DFT results

Formula & Space group & System & Method & Result \\
\hline
Fr₂CsScF₆ & Fm-3m, #225 & (331) face & r2SCAN meta-GGA & surface energy 0.31 J/m2 \\
LaBi$_2$ScO$_6$ & P1 & - & r2SCAN+rVV10 & density 7.88 g/cm³; energy above competing phases 34 meV/atom; cohesive energy 5.65 eV/atom \\
PbInTeI & Pmm2 & - & r2SCAN+rVV10 & formation energy -0.41 eV/atom \\
MnInBO$_5$ & C2/c & - & r2SCAN+U & volume 9.4 Å³/atom \\
Mg$_7$NiMn$_6$O$_{14}$ & R$\bar{3}$ & - & HSE06 hybrid DFT & density 4.66 g/cm³; energy above competing phases 33 meV/atom \\
Y$_3$WN$_5$ & P3$_1$21 & - & r2SCAN meta-GGA & formation energy -1.45 eV/atom \\
Mo$_3$Ge$_2$ & P4/mbm & - & r2SCAN meta-GGA & volume 15.2 Å³/atom \\
Co(H2PO2)Cl·H2O & Pbca & - & r2SCAN+U+rVV10 & largest atomic moment 2.61 μB; magnetisation 0.00 T; lead of parallel spins over the best other order -3 meV per magnetic atom \\
Ni$_{12}$Ga$_7$GeAs$_4$ & Pm & - & r2SCAN meta-GGA & density 8.14 g/cm³; energy above competing phases 39 meV/atom; cohesive energy 4.12 eV/atom; states at Fermi level 0.29 per eV per atom \\
CoGa$_5$ & I4/mcm & - & r2SCAN meta-GGA & volume 15.6 Å³/atom \\
BiTaCl$_8$ & Pnma & - & HSE06 hybrid DFT & computed least direct gap 3.39 eV \\
CoGaGeO$_5$ & P$\bar{1}$ & - & r2SCAN+U & formation energy -1.74 eV/atom \\